Simulation summary

Task: estimate the DFT-r2SCAN result for Sn3Ge2Si(010) surface (Cm, #8) (slab thickness 6.4 Å, H-passivated).
Answer: centre-to-centre vertical distance between the film's highest and lowest atoms other than hydrogen 4.254 Å and minimum pair distance r_min (H atoms omitted) 2.387 Å